{"compound": "trigonal Ca6SO2Cl6", "space_group": "No. 162", "method": "HISS", "remark": "doubtful: it includes the strain energy of another functional's geometry", "E_mix (ref. Ca2SCl2 and Ca2OCl2, both P-3m1) [meV atom⁻¹]": 37.37}